Computed values

Mg2BeHgZn2S6 in No. 5 by PBEsol → average electronic part of the relative permittivity 5.798, isotropically averaged refractive index n(λ → ∞) 2.408
K3TaSeTe3 in R3m by N12 → average electronic part of the relative permittivity 4.992, isotropically averaged refractive index n(λ → ∞) 2.234
KNaCdTe2 in No. 119 by r2SCAN → average electronic part of the relative permittivity 5.461, isotropically averaged refractive index n(λ → ∞) 2.337
Ba2Cu2STe2 in No. 12 by PBEsol (remark: doubtful) → average electronic part of the relative permittivity 9.439, isotropically averaged refractive index n(λ → ∞) 3.072
Sr2Sn in Fm-3m by AK13 → average electronic part of the relative permittivity 7.965, isotropically averaged refractive index n(λ → ∞) 2.822, ne − no 0.000
CsCu2BiCl6 in No. 148, at 1 GPa by PBEsol → average electronic part of the relative permittivity 3.736, isotropically averaged refractive index n(λ → ∞) 1.933, ne − no -0.348
ScCuSnS3 in No. 36 by PBEsol (remark: doubtful) → average electronic part of the relative permittivity 12.50, isotropically averaged refractive index n(λ → ∞) 3.536
Rb2KTcO4 in No. 82 by LDA (remark: doubtful) → average electronic part of the relative permittivity 3.489, isotropically averaged refractive index n(λ → ∞) 1.868
CsLiZnSe2 in No. 119 by LDA → average electronic part of the relative permittivity 5.377, isotropically averaged refractive index n(λ → ∞) 2.319, ne − no -0.185
CaMgSn2O6 in No. 146 by r2SCAN → average electronic part of the relative permittivity 3.613, isotropically averaged refractive index n(λ → ∞) 1.901, ne − no -0.100
chalcopyrite copper aluminum diselenide in No. 122, +2% (100) biaxial strain, out-of-plane dimension fixed by PBEsol (remark: doubtful) → average electronic part of the relative permittivity 8.580, isotropically averaged refractive index n(λ → ∞) 2.929 [measured: unstrained CuAlSe2 (I-42d): electronic permittivity 6.3 (298 K, from refractive index squared); unstrained CuAlSe2 (chalcopyrite, I-42d): refractive index 2.6]
Ca2Zn5O7 in No. 160 by PBEsol (remark: doubtful) → average electronic part of the relative permittivity 4.699, isotropically averaged refractive index n(λ → ∞) 2.168
Cd2HgZn3S6 in P3m1, +2% biaxial strain in the (10-10) plane, other dimensions held by r2SCAN (remark: doubtful) → average electronic part of the relative permittivity 6.016, isotropically averaged refractive index n(λ → ∞) 2.453
Ag2AlBSe4 in No. 82 by PBEsol (remark: doubtful) → average electronic part of the relative permittivity 8.390, isotropically averaged refractive index n(λ → ∞) 2.897
CdZn6Te7 in No. 160 by PBEsol (remark: doubtful) → average electronic part of the relative permittivity 9.126, lattice thermal conductivity (κxx + κyy + κzz)/3 at 300 K 7.225 W m⁻¹ K⁻¹, κL (⊥ c, 300 K) 7.905 W m⁻¹ K⁻¹, lattice thermal conductivity in the c direction at 300 K 5.865 W m⁻¹ K⁻¹, average κL at 300 K (isotopically pure) 7.443 W m⁻¹ K⁻¹, isotropically averaged refractive index n(λ → ∞) 3.021
NaLi3Zn2Ge2Se8 in P1 by PBEsol → average electronic part of the relative permittivity 5.996, isotropically averaged refractive index n(λ → ∞) 2.449